crystal & space group & system & experimental value & functional & result \\
\hline
MgFeGeO$_4$ & Pnma, No. 62 & - & - & r2SCAN & net magnetic moment μ 0.00 Bohr magnetons per atom \\
B20 NiSi & - & +1% strain applied along the [001] axis & - & PBEsol & density of states N(E) averaged over approximately E$_F$ ± 0.2 eV 0.332 states/eV per atom; E$_{strained}$ − E$_{unstrained}$ 0.333 meV atom⁻¹; σ$_{uniaxial}$ (tensile > 0) 0.981 GPa \\
hcp Y & P6$_3$/mmc, No. 194 & - & - & PBE & density of states N(E) averaged over approximately E$_F$ ± 0.2 eV 1.988 states/eV per atom; mean Fermi velocity ⟨v$_F$⟩ 2.693 10⁵ m/s \\
SrAu$_2$ & P6/mmm, No. 191 & -1% isotropic strain within the (0001) plane & - & PBE & ε$_{zz}$ (z normal to the (0001) plane) 1.361 % \\
BaSrZrSnO$_6$ & F$\bar{4}$3m, No. 216 & ε$_{biax}$ = +2.4% in the (001) plane, all other strains zero & - & PBEsol & mean nearest-neighbour distance 2.257 Å; minimum distance from O to its nearest neighbors 2.054 Å; maximum first-shell bond length around oxygen 2.115 Å \\
NiSc2O4 & I4/mmm & - & - & r2SCAN & net magnetic moment μ 0.27 Bohr magnetons per atom \\
CdTeMoO$_6$ & P$\bar{4}$2$_1$m, No. 113 & +2.4% isotropic strain within the (001) plane & unstrained CdTeMoO6 (tetragonal, P-421m): band gap = 3.59 eV & HSE06@PBE & calculated direct band gap 4.758 eV \\
BiSbSeTe$_2$ & R3m, No. 160 & -2.4% strain applied along the [0001] axis & - & LDA & atomic volume 30.0 Å³ per atom \\
HfRuCoNi & F$\bar{4}$3m, No. 216 & with the lattice vectors of TiRuCoNi & - & LDA (VWN) & net magnetic moment μ 0.61 Bohr magnetons per atom \\
epsilon-CoSi & - & -0.5% isotropic strain within the (001) plane & - & PBE & min. optical phonon freq. at Γ (imag. as negative) 191.1 cm^-1 \\
ReSTe & P$\bar{6}$m2, No. 187 & at a pressure of 2 GPa & - & PBE+D3(BJ) & relative volume variation -3.991 % \\
zinc-blende Sn$_{0.5}$Ge$_{0.5}$ & - & - & - & PBEsol & atomic volume 28.5 Å³ per atom \\